[HSE] Li2BiCuCl6 (R3, No. 146): calculated smallest direct gap = 3.62 eV
[at 0 K, r2SCAN+rVV10] K2HgSnSe4 (I-42m, No. 121): largest linear electro-optic coefficient at constant strain = 2.15 pm/V, maximum n³r (clamped) = 30.6 pm/V, maximum clamped electro-optic figure of merit n³r/ε (ε along the field) = 3.14 pm/V
[r²SCAN] Pd3Hg (I4/mmm, No. 139): crystallographic density Dx = 13.39 g/cc, energy above the convex hull of competing phases = -20 meV atom⁻¹, atomisation energy per atom = 3.36 eV/atom, DOS at the Fermi level = 0.56 per eV per atom
[r2SCAN, of the electrons alone, at long wavelengths] LiPb2Br5 (I4/mcm, No. 140): birefringence δ = 0.330, refractive index = 2.069
[r²SCAN] Th2AsS (R-3m, No. 166): magnetization M = 0.00 Bohr magnetons per atom
[r²SCAN] Ba3Ag2Ge2Te (R-3m, No. 166): magnetization M = 0.00 Bohr magnetons per atom
[r²SCAN] Cs3Pb2F7 (Pnma, No. 62) (remark: without LO-TO splitting): highest Γ-point phonon frequency = 403 1/cm
[r2SCAN+rVV10] CsBS2 (I4/mcm) (remark: without LO-TO splitting): highest Γ-point phonon frequency = 1329 1/cm
[r²SCAN] CaCo2PtO6 (Cmmm, No. 65): magnetization M = 0.17 Bohr magnetons per atom
[optB86b-vdW] SrY2S2F4 (I4mm): crystallographic density Dx = 4.50 g/cc
[r²SCAN] LiPdAlSi (F-43m, No. 216): solar absorptance of a flat surface = 48 %, −Re(ε)/Im(ε) at a wavelength of 633 nm = 0.00, reflectance (633 nm) = 47 %, light transmittance τv of a layer of thickness 10 nm under daylight illumination = 19 %, reflectance difference between polarizations at 633 nm = 0 points, average interband ε2 from 800 to 2500 nm = 16.6
[r²SCAN] BaCo2Al9 (P6/mmm, No. 191): lowest principal value of ρe-ph at 300 K from the r2SCAN functional = 8.91 micro-ohm cm